First-principles data

[ωB97M-V//r²SCAN+rVV10] SiCl2 adsorbed on hydroxylated monoclinic HfO2(-111), with 2.3 terminal OH and 2.3 bridging OH per nm², coverage 0.76 per nm², intact (remark: not checked against measurements; at best metastable, as a reacted form is lower in r2SCAN+rVV10): E_ads (negative for stable adsorption) = -1.73 eV
[CCSD(T)//ωB97X-D3(BJ)] gaseous RhS2, name: rhodium disulfide (remark: not checked against measurements; a ground state's spin is unsure; a species has a lower, rearranged form; lacks the spin-orbit correction): ionisation energy (vertical) = 9.01 eV, AEA = 2.99 eV
[transition-state theory on r²SCAN+rVV10] bare Cu(111), tetrakis(dimethylamido)hafnium adsorbed on a full inhibitor layer of methanethiol (bound by MeSH → CH3S* + ½ H2; 6.1 per nm²), 1.48 nm² cell (remark: not checked against measurements; with estimated vibrations): common logarithm of k_des in s⁻¹ for the molecularly adsorbed species leaving intact at 150 °C = 12.5
[optB88-vdW//rev-vdW-DF2] reaction Ti(N(CH3)2)4* + H* → Ti(N(CH3)2)3* + HN(CH3)2* on Si-terminated C54-TiSi2(111) (remark: this method puts whole depositions too far uphill): reaction energy at infinite separation of the adsorbed species = -0.08 eV
[r²SCAN+rVV10//rev-vdW-DF2] overlayer of H atoms on β-Mo2N(001) (mixed Mo/N termination), 1.08 nm² cell (remark: not checked against measurements; at best metastable in rev-vdW-DF2): average formation energy per adsorbate at a coverage of 16.7 nm⁻², relative to gas-phase H2 = -0.24 eV, average formation energy per adsorbate at a coverage of 20.4 nm⁻², relative to gas-phase H2 = -0.17 eV, average formation energy per adsorbate at a coverage of 22.2 nm⁻², relative to gas-phase H2 = -0.12 eV, average formation energy per adsorbate at a coverage of 23.1 nm⁻², relative to gas-phase H2 = -0.09 eV
[r²SCAN+rVV10] slab model of the cubic ZrO2 (111) surface (Fm-3m, free-standing, 5 cation layers), with 4 H2O taken up on each face per 45 Å² cell (remark: not checked against measurements; the film left that phase as it relaxed, and what it became depends on the search): out-of-plane distance between metal-ion layers 1 and 2, numbered from each free surface and averaged over the two = 3.058 Å, out-of-plane distance between metal-ion layers 2 and 3, numbered from each free surface and averaged over the two = 3.027 Å
[transition-state theory on r²SCAN+rVV10] bare Ru(0001) surface, reaction [C6H5N]H* + Hf(NMe2)4 → [C6H5N]Hf(NMe2)3* + HNMe2 (Hf(NMe2)4 = tetrakis(dimethylamido)hafnium) at a full inhibitor layer of aniline (bound by aniline → C6H6N* + ½ H2; 1.9 per nm²), 1.57 nm² cell, gas at 10 Pa (remark: not checked against measurements; with estimated vibrations): log10 of net reaction events per site per second at 150 °C, disregarding competing reactions = 1.2, log10 of net reaction events per site per second at 250 °C, disregarding competing reactions = -0.3, log10 of net reaction events per site per second at 350 °C, disregarding competing reactions = -1.3
[harmonic transition-state theory on RPBE//rev-vdW-DF2] reaction Ni(dmap)* → Ni(CH3N(CH3)CHCH(CH3)O)* + H* on Ni/Si-terminated NiSi(111), dmap: 1-dimethylamino-2-propoxide: log10 of the rate constant of the forward reaction in s⁻¹ at 200 °C = -3.9, log10 of the rate constant of the forward reaction in s⁻¹ at 300 °C = -1.0, log10 of the rate constant of the forward reaction in s⁻¹ at 400 °C = 1.1, common logarithm of the rate constant of the back reaction in s⁻¹ per site, at 300 °C and unit coverages = 0.0